Calculated properties

crystal	system	theory	remark	result
the reaction Al(CH3)3* → Al(CH3)2* + CH3* on Al/Ni-terminated NiAl(110) precovered with 3.0 (EtCp) per nm²	1.64 nm² cell	optB88-vdW//rev-vdW-DF2	this method puts whole depositions too far uphill; it may split as it lands	reaction energy (each species adsorbed separately) 0.73 eV
α-cristobalite SiO2(101) with 4.9 single silanols per nm²	W atom (in C2H5Cl3W; bonded to C and 3 Cl, and to O of the surface) of the adsorbed product of the step O-WCl4* + BEt3 → O-WEtCl3* + BEt2Cl (earlier: WCl5 binds at O-H and loses Cl as HCl), coverage 0.61 per nm²	r2SCAN on r2SCAN+rVV10 geometries	the product may have lower forms	Bader charge of W (ground state) 2.29 e; Bader charge of W (with the core hole, counting its charge) 2.05 e; local spin moment of W (ground state) 0.86 μB; local spin moment of W (with the core hole) 0.77 μB; adsorbate's gain of Bader electrons with the core hole (which overstates the charge transfer) 0.33
an isolated pair of neutral Ta and Pb atoms	lowest electronic state found, the interaction energy over the bare nuclei's repulsion	scalar-relativistic r2SCAN	not checked against measurements; lacks spin-orbit coupling, which matters here	screening function (1.2 Å apart) 0.00200; screening function (1.3 Å apart) 0.00143; screening function (1.4 Å apart) 0.00102; screening function (1.5 Å apart) 0.000722; screening function (1.6 Å apart) 0.000506; screening function (1.8 Å apart) 0.000227
oxygen vacancy near the a-La<sub>2</sub>O<sub>3</sub>/a-SiO<sub>2</sub> interface	1.2 Å into the amorphous SiO2 from interface 1, total charge 0, reaction: Si-Si + HF → Si-F + H-Si	r2SCAN + transition-state theory with a kT/h prefactor	one path at one site in one model; may include a change elsewhere in the stack; not checked against measurements	log10 of the zero-point-corrected forward rate per second (at 125 °C) -4.5; log10 of the zero-point-corrected forward rate per second (at 400 °C) 2.8